crystal & case & theory & remark & result \\
\hline
H/Si(110) (1 ML, one H on each top Si) & Hf atom (in Cl3Hf; bonded to 3 Cl, and to Si of the surface) of the adsorbed product of the step Si-H* + HfCl4 → Si-HfCl3* + HCl, adsorption density 0.80 nm⁻² & r2SCAN+rVV10 & the product may have lower forms & shortest bond length Hf-Cl 2.30 Å; longest bond length Hf-Cl 2.31 Å; bond length Hf-Si (to the surface) 2.67 Å; height above the adsorbate-free surface's top heavy atom 2.7 Å \\
AlN(0001) surface with 3/4 of the topmost Al atoms terminated by OH and the remaining 1/4 by H$_2$O & Hf atom (in Cl3Hf; bonded to 3 Cl, and to 3 O of the surface) of reacted HfCl4 (split into Cl3Hf (on O) and Cl (with no bond to the surface)), adsorption density 1.00 nm⁻² & r2SCAN+rVV10 & the slab has an unscreened polarization field; the surface is metastable, as it has a lower form; other products may be lower & shortest bond length Hf-Cl 2.38 Å; longest bond length Hf-Cl 2.40 Å; shortest bond length Hf-O (to the surface) 2.16 Å; longest bond length Hf-O (to the surface) 2.18 Å; height above the adsorbate-free surface's top heavy atom 1.4 Å \\
hydroxylated α-Al2O3(0001), with 15.3 bridging OH per nm² & Hf atom (in Cl3Hf; bonded to 3 Cl, and to 3 O of the surface) of the adsorbed product of the step O-H* + HfCl4 → O-HfCl3* + HCl, coverage 0.73 per nm² & r2SCAN+rVV10 & the product may have lower forms & shortest bond length Hf-Cl 2.40 Å; longest bond length Hf-Cl 2.44 Å; shortest bond length Hf-O (to the surface) 1.98 Å; longest bond length Hf-O (to the surface) 2.25 Å; height above the adsorbate-free surface's top heavy atom 1.6 Å \\
Mo(110), with half a layer of O in threefold hollows (2×1) & Hf atom (in Cl3Hf; bonded to 3 Cl, and to 2 O and Mo of the surface) of the adsorbed product of the step HfCl4 → HfCl3* + Cl*, coverage 0.89 per nm² & r2SCAN+rVV10 & the product may have lower forms & shortest bond length Hf-Cl 2.33 Å; longest bond length Hf-Cl 2.62 Å; shortest bond length Hf-O (to the surface) 1.96 Å; longest bond length Hf-O (to the surface) 2.03 Å; bond length Hf-Mo (to the surface) 3.28 Å; height above the adsorbate-free surface's top heavy atom 1.4 Å \\
bare anatase TiO2(101) & Hf atom (in Cl2Hf; bonded to 2 Cl, and to 4 O of the surface) of the adsorbed product of the step HfCl3* → HfCl2* + Cl* (earlier: HfCl4 dissociates at its bond to Cl), coverage 0.86 per nm² & r2SCAN+rVV10 & the product may have lower forms & shortest bond length Hf-Cl 2.34 Å; longest bond length Hf-Cl 2.48 Å; shortest bond length Hf-O (to the surface) 2.03 Å; longest bond length Hf-O (to the surface) 2.24 Å; height above the adsorbate-free surface's top heavy atom 0.7 Å \\
bare GaAs(110) & Hf atom (bonded to 4 Cl, and to 2 As and Ga of the surface) of intact adsorbed HfCl4, coverage 0.74 per nm² & r2SCAN+rVV10 & - & shortest bond length Hf-Cl 2.31 Å; longest bond length Hf-Cl 2.52 Å; bond length Hf-As (to the surface) 2.96 Å; bond length Hf-Ga (to the surface) 3.21 Å; height above the adsorbate-free surface's top heavy atom 2.1 Å \\
uncovered (111) face of rhodium & Hf atom (bonded to 4 Cl, and to 3 Rh of the surface) of intact adsorbed HfCl4, adsorption density 1.01 nm⁻² & r2SCAN+rVV10 & - & shortest bond length Hf-Cl 2.34 Å; longest bond length Hf-Cl 2.51 Å; shortest bond length Hf-Rh (to the surface) 2.47 Å; longest bond length Hf-Rh (to the surface) 3.21 Å; height above the adsorbate-free surface's top heavy atom 2.3 Å \\
hydroxylated m-HfO$_2$($\bar{1}$11) slab with 2.3 singly coordinated and 2.3 bridge-bonded OH groups per nm² of surface & Hf atom (in Cl3Hf; bonded to 3 Cl, and to 3 O of the surface) of reacted HfCl4 (split into Cl3Hf (on Hf and O) and Cl (on Hf)), adsorption density 0.76 nm⁻² & r2SCAN+rVV10 & other products may be lower & shortest bond length Hf-Cl 2.34 Å; longest bond length Hf-Cl 2.55 Å; shortest bond length Hf-O (to the surface) 2.00 Å; longest bond length Hf-O (to the surface) 2.21 Å; height above the adsorbate-free surface's top heavy atom 0.3 Å \\
bare, unpassivated (110) InP & Hf atom (in Cl3Hf; bonded to 3 Cl, and to P of the surface) of the adsorbed product of the step HfCl4 → HfCl3* + Cl*, adsorption density 0.68 nm⁻² & r2SCAN+rVV10 & the product may have lower forms & shortest bond length Hf-Cl 2.28 Å; longest bond length Hf-Cl 2.34 Å; bond length Hf-P (to the surface) 2.48 Å; height above the adsorbate-free surface's top heavy atom 1.7 Å \\
bare bixbyite In2O3(111) & Hf atom (in Cl3Hf; bonded to 3 Cl, and to 2 O of the surface) of the adsorbed product of the step HfCl4 → HfCl3* + Cl*, coverage 0.56 per nm² & r2SCAN+rVV10 & the product may have lower forms & shortest bond length Hf-Cl 2.32 Å; longest bond length Hf-Cl 2.64 Å; shortest bond length Hf-O (to the surface) 1.98 Å; longest bond length Hf-O (to the surface) 2.11 Å; height above the adsorbate-free surface's top heavy atom 1.6 Å \\
(101)-oriented α-cristobalite SiO$_2$ with a single-silanol surface concentration of 4.9 × 10¹⁴ cm⁻² & Hf atom (in Cl2Hf; bonded to 2 Cl, and to 2 O of the surface) of the adsorbed product of the step O-H* + O-HfCl3* → (O)2HfCl2* + HCl (earlier: HfCl4 binds at O-H and loses Cl as HCl), adsorption density 0.61 nm⁻² & r2SCAN+rVV10 & the product may have lower forms & shortest bond length Hf-Cl 2.31 Å; longest bond length Hf-Cl 2.35 Å; bond length Hf-O (to the surface) 1.92 Å; height above the adsorbate-free surface's top heavy atom 0.9 Å \\
bare a-InGaZnO$_4$ & Hf atom (bonded to 4 Cl, and to 2 O of the surface) of intact adsorbed HfCl4, adsorption density 0.86 nm⁻² & r2SCAN+rVV10 & one small patch, and a learned potential made the glass & shortest bond length Hf-Cl 2.33 Å; longest bond length Hf-Cl 2.59 Å; shortest bond length Hf-O (to the surface) 2.00 Å; longest bond length Hf-O (to the surface) 2.23 Å; height above the adsorbate-free surface's top heavy atom 0.5 Å \\